[r2SCAN] Zr6ON2 (Pnnm), (213) surface: work function Φ = 3.15 eV
[r2SCAN] orthorhombic NdMg5Ni (Cmcm, orthorhombic), (011) slab, spin polarisation off: work function Φ = 3.22 eV
[r2SCAN] NdPt2AlSi (P4/nmm), (100) surface: work function Φ = 4.02 eV
[r²SCAN+rVV10] trigonal Pd2AuTe6 (P-31m, trigonal), (0001) slab: work function Φ = 4.95 eV
[r2SCAN] orthorhombic Sr3Pd2Bi3 (Cmcm, orthorhombic), (010) slab: work function Φ = 2.83 eV
[r²SCAN+rVV10] tetragonal YbAgS2 (I4_1/amd, tetragonal), (211) slab: work function Φ = 5.18 eV
[r2SCAN] orthorhombic ZrNiAu (Pnma, orthorhombic), (101) slab, spin polarisation off: work function Φ = 4.35 eV
[r2SCAN] orthorhombic Y2Pd4Zn3 (Cmce, orthorhombic), (001) slab: work function Φ = 3.70 eV